Computed values

We ran r2SCAN+U on AlVO3 [P21/m] and found that its largest sphere-integrated spin magnetic moment is 1.55 μ_B. We ran r2SCAN+rVV10 on C2H9AgN2O2 [P21/c] and found that its CBM effective mass is 0.84 m₀. We ran DFT (r2SCAN) on Ca2YCu2Al7 [R-3m] and found that its CIE L* is 81, its color coordinate a* is 0.00, its b* is -2 and its C* (CIELAB color) is 2. We ran DFT (r2SCAN) on LaRuZn [P21/c] and found that its number of 5d electrons per lanthanum atom in filled states is 2.3, its occupied La 5d band center relative to the Fermi level is -2.21 eV, its number of 4f electrons per lanthanum atom in filled states is 0.2, its occupied La 4f band center relative to the Fermi level is -1.49 eV, its number of 4d electrons per ruthenium atom in filled states is 7.6 and its occupied Ru 4d band center relative to the Fermi level is -1.91 eV. When Y4Ru3Pt [Pmmm] is calculated with DFT (r2SCAN), the DOS at the Fermi level is 0.47 per eV per atom. We ran DFT (r2SCAN) on SrZrGeO5 [C2/c] and found that its number of 4d electrons per zirconium atom in filled states is 1.7, its DOS-weighted average of E − E_VBM over occupied Zr 4d states is -2.71 eV, its number of 4s electrons per germanium atom in filled states is 0.5, its DOS-weighted average of E − E_VBM over occupied Ge 4s states is -6.64 eV, its number of 4p electrons per germanium atom in filled states is 1.0 and its DOS-weighted average of E − E_VBM over occupied Ge 4p states is -3.78 eV. We ran DFT (r2SCAN) on YCu2Zn10 [Fmmm] and found that its free-carrier plasma energy without interband screening is 5.47 eV, its minimum unscreened plasma energy over polarizations is 4.95 eV, its lowest plasmon energy is 12.54 eV, its plasmonic figure of merit −ε′/ε″ at 633 nm is 0.29, its total solar absorptance of an opaque surface is 31 % and its visible light transmission (VLT) through a 10 nm film is 19 %. We ran r2SCAN+rVV10 on Au2InGaTe4 [I-4] and found that its ratio of absorption cross-section to particle volume for a small sphere suspended in water at wavelengths of 400 to 700 nm is 11 μm²/μm³ and its ratio of absorption cross-section to particle volume for a small sphere suspended in water at wavelengths of 700 to 1350 nm is 3.2 μm²/μm³. When CsNaU2O7 [P4/mmm] is calculated with hybrid DFT (HSE06), the computed Eg^dir is 3.73 eV, the bandgap calculated with spin–orbit coupling (SOC) is 2.85 eV and the computed lowest direct bandgap including spin-orbit interaction is 3.25 eV. We ran r2SCAN+U on 6H-CsNiF3 and found that its volume is 15.3 Å^3/atom. When RbGeH2 [C2] is calculated with r2SCAN+rVV10 shifted to the HSE06 gap, the index of refraction for 589 nm light polarized perpendicular to the bc-plane is 1.90, the b-axis refractive index at 589 nm is 1.96 and the nc(589 nm) is 2.34. We ran DFT (r2SCAN) on CaGaSn2 [P4/mmm] and found that its free-carrier plasma energy without interband screening is 6.80 eV, its minimum unscreened plasma energy over polarizations is 6.17 eV, its lowest plasmon energy is 13.16 eV, its plasmonic figure of merit −ε′/ε″ at 633 nm is 1.0, its total solar absorptance of an opaque surface is 21 % and its visible light transmission (VLT) through a 10 nm film is 15 %.